Computed values

Formula; Space group; Functional; Result
W4Se5O3; Cm; r2SCAN+D3(BJ); "density ρ 9.371 g/cc; average nearest-neighbor distance ⟨d_NN⟩ 2.240 Å; lattice constant a 25.62 Å; lattice parameter b 3.109 Å; c lattice constant 5.285 Å; ∠(a, c) of the conventional cell 97.24 deg"
SnPb₂SrTe₃S; No. 6; DFT-r2SCAN; "density ρ 6.372 g/cc; average nearest-neighbor distance ⟨d_NN⟩ 3.032 Å; lattice constant a 7.927 Å; lattice parameter b 4.501 Å; c lattice constant 7.936 Å; ∠(a, c) of the conventional cell 107.6 deg"
intermetallic Ru₆Al₄CuNi; No. 156; DFT-r2SCAN; "density ρ 8.547 g/cc; average nearest-neighbor distance ⟨d_NN⟩ 2.556 Å; lattice constant a 2.732 Å; c lattice constant 25.14 Å; mean bond length between the Al site and its 12 nearest neighbours 2.703 Å"
intermetallic TaSn; No. 216; DFT-r2SCAN; "density ρ 7.991 g/cc; average nearest-neighbor distance ⟨d_NN⟩ 2.724 Å; lattice constant a 6.292 Å; mean bond length between the Sn site and its 4 nearest neighbours 2.724 Å"